Computed values

hydroxylated (-111) face of monoclinic-phase HfO2 with singly coordinated OH at 2.3 nm⁻² and bridging OH at 2.3 nm⁻², band of the Hf-O stretch of OH bonded to two Hf (mixed with the bend of OH bonded to two Hf; the higher in wavenumber of 2 such; one mode per cell) at the reacting site after the step O-H* + HfBr4 → O-HfBr3* + HBr, 1.3 nm² cell by r2SCAN+rVV10 (remark: the product may have lower forms; less sure, as it couples to atoms that were held) -> share of the named motion in the band 44 %
α-cristobalite SiO2(101) with 4.9 single silanols per nm², band of the symmetric Si-C stretch of CH3 bonded to Si (mixed with the symmetric Si-O stretch of O bonded to two Si; one mode per cell) at the reacting site before the step O-SiMe3* + Sn(NMe2)4 → O-Sn(NMe2)3* + SiMe3(NMe2) (earlier: SiMe3(NMe2) binds at O-H and loses NMe2 as HNMe2), 1.6 nm² cell by r2SCAN+rVV10 (remark: less sure, as it couples to atoms that were held) -> share of the named motion in the band 72 %